Simulation summary

According to HSE06 on r2SCAN+rVV10 geometries, a free-standing (010) film of 2 cation layers cut from polar orthorhombic (Pca21) HfO2 (polar axis c, with 2 × (O replaced by 2 F) on each face per 26 Å² cell) (remark: not checked against measurements) has an energy of the parent bulk crystal relative to the bulk monoclinic (P21/c) phase of 72.4 meV per cation.
According to ωB97M-V//PBE0-D3(BJ), the gas-phase reaction WCl5(NMe2) → WCl4(NMe2) + Cl has a BDE_298 of 197.2 kJ/mol, a Gibbs energy change on reaction at 298 K and 1 bar of 154 kJ/mol, a Gibbs energy change on reaction at 500 K and 1 bar of 125 kJ/mol and a Gibbs energy change on reaction at 700 K and 1 bar of 96 kJ/mol.
According to CCSD(T)//PBE0-D3(BJ), the gas-phase reaction TiMe4 + NH3 → TiMe3(NH2) + CH4 (remark: not checked against measurements; the barrier from the reactants' complex may be much higher) has a ΔH‡ (298 K), one step, relative to separated reactants of 48.3 kJ/mol.
According to r²SCAN, molybdenum diffusion via vacancies in cubic TiRu in #221 (replacing titanium, with a titanium-site vacancy as its partner) (remark: not checked against measurements) has an impurity–vacancy binding energy (positive if attractive) of 0.34 eV.
According to HSE06 on r2SCAN geometries, an O atom (bonded to 1 Ga and 3 Zn at 1.85 to 2.13 Å) in amorphous InGaZnO4 (defect-free, quenched sample 6) (remark: such values missed their lab check; a learned potential made the glass) has a ¹⁷O quadrupolar coupling constant C_Q of -2.84 MHz.
At the GGA-PBEsol level, silicon as a solute on the (110) face of cubic Mo in #229 ((5 4 -1) vicinal slab, no reconstruction, steps ∥ [1-11], terraces 11.5 Å across, 1 Si/8.1 Å of step, Si-for-Mo substitution at the step edge) shows a height relative to the unrelaxed step edge of -0.20 angstrom, a lateral position relative to the bulk-terminated step edge (lower-terrace side positive) of -0.11 angstrom and a d_min(Si-Mo) of 2.57 angstrom.
At the r²SCAN level, an O atom (bonded to 1 In and 2 Ga; 2.73 Å from the defect) at an O vacancy (charge +2; the missing O was bonded to 3 In and 1 Ga; nearest metals Ga at 2.0 Å, In at 2.3 Å, In at 2.5 Å, In at 2.7 Å and In at 3.3 Å) in In-Ga-O in the amorphous phase (In:Ga at. ratio 1:1) (remark: not checked against measurements; a learned potential made the glass; without the cell's charged background, about 0.2 eV higher per unit of positive charge; with the core hole its sign may differ) shows an initial-state O 1s core-level binding energy shift relative to the O average in the defect-free film of 0.25 eV and an initial-state O 1s core-level binding energy shift relative to the same atom in the defect-free structure of 0.26 eV.
At the RPBE on rescaled rev-vdW-DF2 geometries level, the CoAl(110) slab with one Pt atom substituted at the Co site 2.1 Å below its Al/Co-terminated surface (remark: the same calculation in rev-vdW-DF2 missed its lab check on pure metals) shows a formation energy of substitutional Pt on the Co site, referenced to solid Pt and ferromagnetic solid Co of -0.84 eV and an energy of the impurity at this site relative to the same kind of site 4.1 Å deep (negative means more stable here) of -0.22 eV.
At the DFT-LDA level, tetragonal (P42/nmc) ZrO₂ doped with 6.25 at.% Si (cation basis) (on a (001) polar-phase template at -3% epitaxial strain, in its own energetically favored orientation, one Zr₃₀Si₂O₆₄ quasirandom configuration) (remark: the same calculation in r2SCAN+rVV10 missed its lab check; the tetragonal cell is distorted, and is tetragonal only on average) shows a ΔE vs. polar Pca21 film of -73.5 meV per formula unit.
According to DLPNO-CCSD(T)/CBS//B3LYP-D4 plus ωB97M-V/SMD solvation with no outer waters, [Pd(H₂O)₄]^2+ + C₂H₃N₃ <=> [Pd(C₂H₃N₃)(H₂O)₃]^2+ + H₂O (aqueous) (ligand, in any protonation state: 1,2,4-triazole) (remark: the same calculation in ωB97M-V/SMD missed its lab check; the method's mean absolute error on like measurements is 9.5 log units) has a log K for binding at 25 °C of 11.2.
At the ωB97M-V//r2SCAN+rVV10 level, the reaction [C2H3O2]H* + Ru(EtCp)2 → [C2H3O2]Ru(EtCp)* + EtCpH (Ru(EtCp)2 = bis(ethylcyclopentadienyl)ruthenium) at a full inhibitor layer of acetic acid (bound by AcOH + OH* → C2H3O2* + H2O; 3.9 per nm²), less one molecule per cell, on amorphous Ta₂O₅ with 4.7×10¹⁴ OH/cm² (lateral cell area: 1.27 nm²) (remark: not checked against measurements; one patch of a glass that a learned potential made; the slab has a lower form) shows a ΔE, separated reactants → adsorbed products of -0.08 eV.
At the HSE06 on r2SCAN geometries level, a Zn atom (bonded to 3 O; to 4 O without the defect; 1.75 Å from the defect) at an O vacancy (charge 0; the missing O was bonded to 2 In and 1 Zn; nearest metals In at 1.7 Å, Zn at 1.7 Å, In at 1.8 Å, Zn at 3.4 Å and Zn at 3.5 Å) in In-Zn-O in the amorphous phase (In:Zn at. ratio 1:1) (remark: such values missed their lab check; a learned potential made the glass) shows a ⁶⁷Zn quadrupolar coupling constant C_Q of 31.7 MHz.
At the HSE06 ΔSCF on r2SCAN+rVV10 geometries level, an N atom (in a molecule with no bond to the surface; bonded to 2 C and Mo; one of 4 alike) of intact adsorbed Mo(NMe2)4 on a-SiO₂ with OH coverage of 4.1 nm⁻² (surface coverage 0.69 nm⁻²) (remark: not checked against measurements; one small patch, and a learned potential made the glass; the surface is metastable, as it has a lower form; at best metastable, as a reacted form is lower) shows a core-level N 1s binding-energy shift (relative to N bonded to 2 C and Mo in gaseous Mo(NMe2)4) of 0.55 eV.
According to rev-vdW-DF2, CH₃CH(C)NCHC* dissociation to CH₃C(C)NCHC* + H* at the (111) surface of nickel has a transition-state C–H bond length for the bond being broken of 1.52 angstrom, an absolute value of the transition-state imaginary frequency, frozen slab of 888 cm^-1, a q_Bader(ads) at the TS of -0.80 e and a zero-point energy contribution to the forward activation barrier of -0.17 eV.
At the RPBE//rev-vdW-DF2 level, an adlayer of vtms on Al-terminated θ-CuAl2(001) (1.83 nm² cell, vtms: vinyltrimethylsilane, SiC5H12) (remark: not checked against measurements) shows an E_ads per adsorbate at 0.5 nm⁻² (average, negative = bound) of -0.51 eV, an E_ads per adsorbate at 1.1 nm⁻² (average, negative = bound) of -0.45 eV, an E_ads per adsorbate at 1.6 nm⁻² (average, negative = bound) of -0.43 eV, an E_ads per adsorbate at 2.2 nm⁻² (average, negative = bound) of -0.40 eV and an E_ads per adsorbate at 2.7 nm⁻² (average, negative = bound) of -0.16 eV.
According to r2SCAN+rVV10, the reaction Hf-O + NH3 → Hf-NH2 + H-O of one molecule with one Hf-O bond in HfSiO₄ with an amorphous structure (at one 2.07 Å bond picked as typical, with the attacked Hf bonded to 6 O, and the leaving O to 1 Si and 2 Hf at angles of 100° and 141° to the bond, at the transition state) (remark: a learned potential made the glass; the attacked bond doesn't fully break) has a Bader atomic charge Q of the attacked hafnium centre of 2.65 e, a net Bader charge on the departing O of -1.42 e, a partial charge (Bader) on the molecule's N of -1.35 e and a net atomic charge of the transferred H from Bader analysis of 0.62 e.